With B3LYP-D4/C-PCM, we obtain for Ge-Ge bond cleavage by F⁻ in the germanium cluster model Ge(GeH₃)₂F-GeH₃ in water (associative pathway, 3 additional explicit waters, etchant concentration 1 mol/L) (remark: this method missed its lab check; ωB97M-V's barriers for Ge and SiGe are far above those from measured etch rates) a ΔG(lower → upper point) at T = 25 °C using the barrier-determining pair from ωB97M-V of 144.4 kJ/mol.
With PBE0-D3(BJ), we obtain for the gas-phase reaction ZnMe(GeH3) → ZnMe + GeH3 a length of the Zn-Ge bond to the dissociating ligand before dissociation of 2.377 angstrom, an overall Wiberg-Mayer bond order between the leaving ligand and the rest of the complex of 0.61, a relaxed force constant of the dissociating bond of 133 N/m, a Σq_Bader over the atoms of the leaving ligand, reactant state of -0.21 e and an unrelaxed electronic dissociation energy of 291 kJ/mol.
With r2SCAN+rVV10, we obtain for the reaction O-H* + (O)2GaEt* → (O)3Ga* + C2H6 (later ligand exchange; following O-H* + GaEt3 → O-GaEt2* + C2H6 and then O-H* + O-GaEt2* → (O)2GaEt* + C2H6; the grafted Ga is bonded to two O and two OH of the surface) on hydroxylated beta-Ga₂O₃ (010) surface with 5.8 terminal and 5.8 bridging OH groups per square nanometre (surface cell area 1.37 nm²) a ZPVE correction to the activation barrier of -0.14 eV and a difference in zero-point energy between the separated products and the reactant state (products minus reactant) of -0.04 eV.
Calculations on InPtLi₂ (space group No. 216) (J ∥ [110] on (001), single crystal, Fuchs-Sondheimer-type diffuse surfaces with p = 0) with r2SCAN + a Boltzmann size-effect model (remark: not checked against measurements; its bulk resistivity comes from a calculation that missed its lab check) yield a film resistivity ρ at t = 5 nm, T = 295 K of 19.6 micro-ohm cm, a film resistivity ρ at t = 10 nm, T = 295 K of 14.4 micro-ohm cm and a film resistivity ρ at t = 20 nm, T = 295 K of 11.5 micro-ohm cm.